Measurements on unstrained Na2MoO4 (Fd-3m) find a refractive index of 1.714.
Task: estimate the GGA-PBEsol result for Na2MoO4 (Fd-3m) (-0.5% uniaxial strain along [001]).
Answer: lowest optical phonon frequency at Γ (imaginary shown as negative) 113.2 1/cm, average electronic part of the relative permittivity 2.944, long-wavelength refractive index n∞ averaged over polarisation directions 1.716 and birefringence (ne − no) -0.003

Task: estimate the PET-OMat-S (machine-learned potential) result for ZrSi5C3Ge3 (P3m1).
Answer: lowest optical phonon frequency at Γ (imaginary shown as negative) -60.35 1/cm

Task: estimate the GGA-PBEsol result for Cd4S3Se (Pm).
Answer: lowest optical phonon frequency at Γ (imaginary shown as negative) 34.91 1/cm

Q: What does GGA-PBE give for antifluorite Li2O?
A: The lowest optical phonon frequency at Γ (imaginary shown as negative) is 421.4 1/cm.

Task: estimate the r2SCAN meta-GGA result for TlYS2 (R-3m) (on the lattice of TlBiS2).
Answer: lowest optical phonon frequency at Γ (imaginary shown as negative) 43.15 1/cm

Task: estimate the DFT-LDA result for gamma-InSe (-3% uniaxial strain along [0001], other dimensions held).
Answer: lowest optical phonon frequency at Γ (imaginary shown as negative) 40.53 1/cm

Task: estimate the PET-MAD-S 1.6 (machine-learned potential) result for Ba4ScNbSe8 (C2/m).
Answer: lowest optical phonon frequency at Γ (imaginary shown as negative) -93.80 1/cm

Q: What does PET-OMAD-S (machine-learned potential) give for Na4CuTl3 (P-4m2)?
A: The lowest optical phonon frequency at Γ (imaginary shown as negative) is 33.26 1/cm.

Task: estimate the MACE-MPA-0 (machine-learned potential) result for Co10NiCu (P3m1).
Answer: lowest optical phonon frequency at Γ (imaginary shown as negative) 36.65 1/cm

Q: What does GFN1-xTB (tight binding) give for Al4PAs2Sb (Pmm2)?
A: The lowest optical phonon frequency at Γ (imaginary shown as negative) is -30.01 1/cm.

Task: estimate the MACE-MPA-0 (machine-learned potential) result for Pb2Zr7O16 (R-3).
Answer: lowest optical phonon frequency at Γ (imaginary shown as negative) 38.62 1/cm

Q: What does GGA-PBEsol give for anatase-type ZrO2 (I41/amd) (on the lattice of SnO2)?
A: The lowest optical phonon frequency at Γ (imaginary shown as negative) is 124.0 1/cm.

Task: estimate the PET-MAD-S 1.6 (machine-learned potential) result for K5NaSe3 (P-62m).
Answer: lowest optical phonon frequency at Γ (imaginary shown as negative) -53.47 1/cm

Q: What does DFT-LDA give for Cr2SbBr2I (Pmm2)?
A: The lowest optical phonon frequency at Γ (imaginary shown as negative) is 59.28 1/cm.

Q: What does GFN1-xTB (tight binding) give for GeSi3 (P2/m)?
A: The lowest optical phonon frequency at Γ (imaginary shown as negative) is 67.77 1/cm.

Experimentally, unstrained BN (phase not stated) has an electronic permittivity of 4.5.
Task: estimate the GGA-PBE result for w-BN (P63mc) (+1.5% biaxial strain in the (0001) plane).
Answer: lowest optical phonon frequency at Γ (imaginary shown as negative) 469.8 1/cm and average electronic part of the relative permittivity 4.645

Q: What does GFN1-xTB (tight binding) give for InGa3O6 (R3) (+2.4% uniaxial strain along [0001])?
A: The lowest optical phonon frequency at Γ (imaginary shown as negative) is 76.15 1/cm.

Q: What does GGA-PBE give for SiGe (Pmma) (at 6 GPa)?
A: The lowest optical phonon frequency at Γ (imaginary shown as negative) is 87.02 1/cm.

Task: estimate the GGA-PBE result for tetragonal MoGe2 (-0.5% biaxial strain in the (001) plane).
Answer: lowest optical phonon frequency at Γ (imaginary shown as negative) 177.4 1/cm

Task: estimate the GGA-PBEsol result for Pb3ZrTi2O9 (P4/mmm).
Answer: lowest optical phonon frequency at Γ (imaginary shown as negative) -204.4 1/cm

Task: estimate the PET-OMAD-S+D3(BJ) (machine-learned potential) result for SnSiS4 (P2/m).
Answer: lowest optical phonon frequency at Γ (imaginary shown as negative) 116.5 1/cm

Task: estimate the r2SCAN meta-GGA result for SnGeSi6 (P-42m).
Answer: lowest optical phonon frequency at Γ (imaginary shown as negative) 88.87 1/cm

Q: What does GFN1-xTB (tight binding) give for NbWMo2S8 (Pmm2)?
A: The lowest optical phonon frequency at Γ (imaginary shown as negative) is 19.11 1/cm.

Task: estimate the SevenNet-l3i5 (machine-learned potential) result for Tl2CO (P3m1).
Answer: lowest optical phonon frequency at Γ (imaginary shown as negative) 45.02 1/cm

Task: estimate the PET-OMat-S (machine-learned potential) result for W2MoSi6 (C222) (-1.2% biaxial strain in the (100) plane).
Answer: lowest optical phonon frequency at Γ (imaginary shown as negative) 143.5 1/cm

Task: estimate the PET-OMat-S (machine-learned potential) result for Ba3Pb3V4S16 (C2/m).
Answer: lowest optical phonon frequency at Γ (imaginary shown as negative) -52.41 1/cm

Task: estimate the GGA-PBE result for CdI2-type TiTe2.
Answer: lowest optical phonon frequency at Γ (imaginary shown as negative) 97.12 1/cm

Task: estimate the PW91 result for AuNi3Sn4 (P2/m).
Answer: lowest optical phonon frequency at Γ (imaginary shown as negative) 50.13 1/cm

Q: What does Stillinger-Weber (force field) give for HgZnS2 (P3m1) (+1% biaxial strain in the (10-10) plane, other dimensions held)?
A: The lowest optical phonon frequency at Γ (imaginary shown as negative) is 66.83 1/cm.

Task: estimate the GGA-PBEsol result for In2ClBr (R-3m).
Answer: lowest optical phonon frequency at Γ (imaginary shown as negative) 43.02 1/cm

Task: estimate the PET-OMAD-S+D3(BJ) (machine-learned potential) result for BaMg2Bi2 (P-3m1) (-1.5% biaxial strain in the (0001) plane).
Answer: lowest optical phonon frequency at Γ (imaginary shown as negative) 56.02 1/cm

Task: estimate the MACE-MPA-0 (machine-learned potential) result for In2PAs (P-4m2).
Answer: lowest optical phonon frequency at Γ (imaginary shown as negative) 65.13 1/cm